{"formula": "YAl", "sg": "Pm-3m", "case": "r2SCAN structure", "xc": "r2SCAN + Boltzmann transport with a constant relaxation time", "remark": "this method missed its lab check on Hall coefficients for a constant mean free path", "ordinary R_H at 295 K (low-field limit, negative if electron-like) [×10⁻¹⁰ m³/C]": -7.17}
{"formula": "t-HfO₂ (101) slab in vacuum (P42/nmc, 5 cation layers)", "case": "indexing cell 3.6 Å × 3.6 Å × 5.2 Å, O-to-NH substitution density of 2 per 45 Å² per side", "xc": "r2SCAN+rVV10", "remark": "not checked against measurements; it may have no barrier to the lower form; only metastable", "avg. bond length (cation layer no. 1 from the surface, top/bottom avg.) [Å]": 2.178, "avg. bond length (cation layer no. 2 from the surface, top/bottom avg.) [Å]": 2.150, "avg. bond length (cation layer no. 3 from the surface, top/bottom avg.) [Å]": 2.150}
{"formula": "zinc-blende SiGe", "sg": "F-43m", "case": "interstitial Br, an ordered alloy, in the lowest form on its migration path", "xc": "DD-r2SCAN", "remark": "a rival form or path lies close; not checked against measurements", "lowest eigenvalue of the elastic dipole tensor in charge state +1, with the Fermi level at the VBM (positive for lattice expansion) [eV]": 6.1, "intermediate principal value of the elastic dipole tensor (positive = expansive) for charge state +1, Fermi level at the VBM [eV]": 8.5, "P_1 in the +1 charge state for E_F = E_v (elastic dipole principal values ordered P_1 ≥ P_2 ≥ P_3, positive for dilatation of the crystal) [eV]": 31.5}
{"formula": "clean Mo(110)", "case": "trimethylamine adsorbed, 1.12 nm² supercell, gas pressure 10 Pa", "xc": "transition-state theory on rev-vdW-DF2//r2SCAN+rVV10", "remark": "this method missed its lab check on desorption", "base-10 logarithm of the equilibrium fractional coverage of the intact adsorbate at 250 °C, without reactions": -1.9}
{"formula": "rock-salt phase of MgO", "case": "stress-free, space group Fm-3m, pseudocubic axes a ≤ b ≤ c", "xc": "GGA-PBEsol", "a [Å]": 4.211, "lattice parameter b [Å]": 4.211, "lattice parameter c [Å]": 4.211, "V_cell/Z [Å^3]": 18.66}
{"formula": "vanadium on Mo's site beside an adatom of H in free-standing monolayer 2H-MoTe2", "xc": "r2SCAN+rVV10", "remark": "the same atoms are lower as another defect; such values missed their lab check", "transition level ε(-1/-2) measured from the VBM [eV]": 1.84, "transition level ε(-1/-2) measured down from the CBM [eV]": -0.66, "position of the -1/-2 defect transition level relative to E_vac [eV]": -3.24}
{"formula": "rhombohedral P", "xc": "r2SCAN + Boltzmann transport with electron-phonon scattering", "remark": "without dispersion, so weakly bound layers or chains may lie too far apart", "phonon-limited electrical resistivity along a at 295 K [μΩ cm]": 38.9, "electrical resistivity due to phonon scattering at 295 K, current along c [μΩ cm]": 42.8, "phonon-limited ρ (295 K, from direction-averaged σ) [μΩ cm]": 40.2, "phonon-limited electron mean free path at 295 K, calculated as ρλ divided by the phonon-limited resistivity [nm]": 9.80}
{"formula": "isolated neutral Co–Ni diatomic system", "case": "energies in the center-of-mass system, collision at zero impact parameter, lowest state found", "xc": "scalar-relativistic MP2", "remark": "not checked against measurements; less sure, as one determinant describes the pair poorly; far from CCSD(T), as second order isn't enough", "apsis of the collision at 10 eV [Å]": 1.323}